Computed values

Calculations on the band of the O-H stretch of hydrogen-bonded OH bonded to Ta (one mode per cell) at the reacting site after the step Ta-O-H* + HfCl4 → Ta-O-HfCl3* + HCl (earlier: TaCl5 binds at O-H and loses Cl as HCl, then H2O replaces the grafted group's Cl with OH, releasing HCl (four times)) on α-cristobalite SiO₂(101) slab bearing 4.9 single silanols (≡Si-OH) per square nanometer of surface (1.6 nm² surface cell) with r2SCAN+rVV10 (remark: such values missed their lab check in r2SCAN+rVV10; the product may have lower forms) yield a harmonic wavenumber of 3438 cm-1 and a harmonic wavenumber with D in place of H of 2510 cm-1.
With r2SCAN+rVV10, we obtain for the band of the N-H stretch of hydrogen-bonded NH bonded to two Si (one mode per cell) at the reacting site after the step N-H* + SiPh(OMe)3 → N-SiPh(OMe)2* + MeOH on (0001) surface of β-Si₃N₄ bearing 6.0 NH₂ and 6.0 NH per square nanometer (1.5 nm² surface cell) (remark: such values missed their lab check in r2SCAN+rVV10; the product may have lower forms) a harmonic wavenumber of 3238 cm-1 and a harmonic wavenumber with D in place of H of 2366 cm-1.
With DFT (r2SCAN), we obtain for As on N's site next to B on Ga's site in wurtzite GaN (space group P63mc) (charge +2, C1 symmetry, local vibrational mode: the 3rd highest of 8, mostly of atoms other than the defect's B) (remark: may lie within the host's longitudinal optical band) a harmonic wavenumber of 773 cm-1 and a harmonic wavenumber (¹⁰B in place of ¹¹B at the defect's B) of 776 cm-1.
Calculations on the band of the antisymmetric Al-N stretch of NH bonded to three Al (one mode per cell) at the reacting site after the step N-H* + Hf(NEtMe)4 → N-Hf(NEtMe)3* + HNEtMe on AlN(101̄0) slab with a single H adsorbed on every top-layer N and a single NH₂ on every top-layer Al (0.9 nm² surface cell) with r2SCAN+rVV10 (remark: noisy force constants; the product may have lower forms) yield a harmonic wavenumber of 684 cm-1.
Calculations on the N-Zr pair (NO–ZrLa) in hexagonal La₂O₃ (charge -2, at a 6-fold site of O, Cs symmetry, local vibrational mode: the only one, mainly a stretch of Zr-N) with DFT (r2SCAN) (remark: its lab check passed, but had no case like this) yield a harmonic wavenumber of 589 cm-1 and a harmonic wavenumber (¹⁵N in place of ¹⁴N at the defect's N) of 585 cm-1.
Calculations on the band of the C-O stretch of CO bonded to W (the higher in wavenumber of 2 such; one mode per cell) at the reacting site after the step W(CO)6 → W(CO)5* + CO* on pristine Ru(0001) (1.0 nm² surface cell) with r2SCAN+rVV10 (remark: such values missed their lab check in r2SCAN+rVV10; the product may have lower forms) yield a harmonic wavenumber of 2106 cm-1.
Calculations on the band of the twist of CH2 bonded to C and three Mo (mixed with the antisymmetric deformation of CH3 bonded to C; rock of CH3 bonded to C; one mode per cell) at the reacting site after the step ZnEt2 → ZnEt* + Et* on bare Mo(110) (1.1 nm² cell) with DFT (PBEsol) (remark: such values missed their lab check in r2SCAN+rVV10; the product may have lower forms) yield a harmonic wavenumber of 1110 cm-1.
Calculations on the band of the Hf-Cl stretch of Cl bonded to Hf (one mode per cell) at the reacting site after the step HfCl3* → HfCl2* + Cl* (earlier: HfCl4 dissociates at its bond to Cl) on m-ZrO₂(1̄11) surface without adsorbates (1.3 nm² surface cell) with DFT (PBEsol) (remark: such values missed their lab check in r2SCAN+rVV10; the product may have lower forms; less sure, as it couples to atoms that were held) yield a harmonic wavenumber of 384 cm-1.
Calculations on the Si-H pair (Si(In)–Hᵢ) in CuAu-I ordered In₀.₅Ga₀.₅As (In and Ga in alternate (001) planes (the real alloy is mostly random), charge 0, Cs symmetry, local vibrational mode: the 2nd highest of 5, a bend or wag of H across its bond to Si) with HSE06 at r2SCAN's lattice yield a harmonic wavenumber (64-site cell, one k-point) of 898 cm-1.
With PBEsol at r2SCAN's lattice, we obtain for interstitial N in 3C-SiC (space group F-43m) (3C polytype, charge 0, C2v symmetry, local vibrational mode: the 2nd highest of 4, mostly of atoms other than the defect's N) a harmonic wavenumber of 1021 cm-1.
Calculations on the band of the C-O stretch of CO bonded to Ru (the higher in wavenumber of 2 such; one mode per cell) at the reacting site after the step Ru(chd)(CO)3 → Ru(chd)(CO)2* + CO (chd = 1,3-cyclohexadiene) on hydroxylated α-Al2O3(0001), with 15.3 bridging OH per nm² (1.4 nm² cell) with rev-vdW-DF2 (remark: such values missed their lab check in r2SCAN+rVV10; the product may have lower forms) yield a harmonic wavenumber of 1963 cm-1.
With DFT (r2SCAN), we obtain for B on Mg's site next to Ti on Mg's site in MgO (space group Fm-3m) (charge +1, C1 symmetry, local vibrational mode: the 4th highest of 4) (remark: its lab check passed, but had no case like this) a harmonic wavenumber of 750 cm-1 and a harmonic wavenumber (¹⁰B in place of ¹¹B at the defect's B) of 770 cm-1.
Calculations on the band of the bend of OH bonded to Ga and In (the highest in wavenumber of 4 such; one mode per cell) at the reacting site before the step O-H* + MoO2Cl2 → O-MoO2Cl* + HCl on OH-terminated amorphous InGaZnO₄ (6.9 OH nm⁻²) (1.2 nm² surface cell) with rev-vdW-DF2 (remark: such values missed their lab check in r2SCAN+rVV10; one small patch, and a learned potential made the glass) yield a harmonic wavenumber of 1042 cm-1.
With DFT (PBEsol), we obtain for the band of the bend of OH bonded to two Hf (the lower in wavenumber of 2 such; 2 modes per cell) at the reacting site after the step O-H* + MoOCl4 → O-MoOCl3* + HCl on hydroxylated (1̄11) surface of monoclinic HfO₂ with 2.3 terminal OH/nm² and 2.3 bridging OH/nm² (1.3 nm² surface cell) (remark: such values missed their lab check in r2SCAN+rVV10; other bonds also changed, which the equation doesn't show; the product may have lower forms; less sure, as it couples to atoms that were held) a harmonic wavenumber (intensity-weighted mean) of 845 cm-1.
With r2SCAN+rVV10, we obtain for the band of the S-H stretch of weakly hydrogen-bonded SH2 bonded to Zn (the 2nd highest in wavenumber of 3 such; one mode per cell) at the reacting site before the step S-H* + SiMe3(NMe2) → S-SiMe3* + HNMe2 on zinc-blende ZnS(110) with 1 ML of H₂S (one per surface Zn), one-third dissociated into SH and H (1.2 nm² surface cell) a harmonic wavenumber of 2395 cm-1 and a harmonic wavenumber with D in place of H of 1721 cm-1.
With r2SCAN+rVV10, we obtain for the band of the skeletal bend at Si bonded to three F and Ir (mixed with the Ir-Si stretch of Si bonded to three F and Ir; the higher in wavenumber of 2 such; one mode per cell) at the reacting site before the step F* + SiF3* → SiF4 (earlier: SiF4 dissociates at its bond to F) on bare Ir(111) (1.0 nm² cell) (remark: such values missed their lab check in r2SCAN+rVV10) a harmonic wavenumber of 454 cm-1.
Calculations on the band of the Ge-H stretch of GeH bonded to Ge and two Si (one mode per cell) at the reacting site before the step O-H* + MoO2Cl2 → O-MoO2Cl* + HCl on Si₀.₅Ge₀.₅(100), dimers OH-terminated on Si and H-terminated on Ge, alternating sides along the row (1.2 nm² surface cell) with rev-vdW-DF2 (remark: one random arrangement of the alloy) yield a harmonic wavenumber of 1948 cm-1.
With r2SCAN+rVV10, we obtain for the band of the antisymmetric C-H stretch of CH3 bonded to Si (4 modes per cell) at the reacting site after the step SiMe3(NMe2) → SiMe3* + NMe2* on pristine β-Ga₂O₃(010) (1.4 nm² surface cell) (remark: such values missed their lab check in r2SCAN+rVV10; the product may have lower forms) a harmonic wavenumber (intensity-weighted mean) of 3080 cm-1, an anharmonic wavenumber (Morse estimate) of 2951 cm-1 and a harmonic wavenumber with D in place of H of 2277 cm-1.
Calculations on a gain peak (mostly the antisymmetric B-H stretch of BH2 bonded to B) in the infrared difference spectrum (after less before, reacting groups only, field normal to the surface, 20 cm-1 line width) of the step Si-H* + B2H6 → Si-B2H5* + H2 on H/Si(100)-(2×1) at 1 ML coverage (one H on each dimerized Si) (1.2 nm² surface cell) with r2SCAN+rVV10 (remark: the product may have lower forms) yield a harmonic wavenumber of 2674 cm-1.
With DFT (PBEsol), we obtain for O on S's site next to Ti on Mo's site in 2H-MoS2 (space group P63/mmc) (2H polytype, at the measured lattice, charge 0, Cs symmetry, local vibrational mode: the 2nd highest of 4) (remark: may lie within the host's longitudinal optical band) a harmonic wavenumber of 488 cm-1.
Calculations on the band of the antisymmetric deformation of CH3 bonded to N (3 modes per cell) at the reacting site after the step SiMe3(NMe2) → SiMe3* + NMe2* on bare InP(110) surface (1.5 nm² surface cell) with DFT (PBEsol) (remark: the product may have lower forms) yield a harmonic wavenumber (intensity-weighted mean) of 1419 cm-1.
With HSE06 at r2SCAN's lattice, we obtain for the Hf-O pair (Hf(Y)–Oᵢ) in cubic Y₂O₃ (space group Ia3̄) (charge -2, C1 symmetry, local vibrational mode: the highest of 3, mainly a stretch of Hf-O) (remark: its lab check passed, but had no case like this) a harmonic wavenumber of 687 cm-1.
With r2SCAN+rVV10, we obtain for the band of the skeletal bend at C bonded to two C, Co and N (mixed with the Co-C stretch of C bonded to two C, Co and N; the highest in wavenumber of 3 such; one mode per cell) at the reacting site after the step aniline → NHPh* + H* (aniline dissociates at a bond to H) on pristine Co(0001) (0.8 nm² surface cell) (remark: such values missed their lab check in r2SCAN+rVV10; the product may have lower forms) a harmonic wavenumber of 660 cm-1.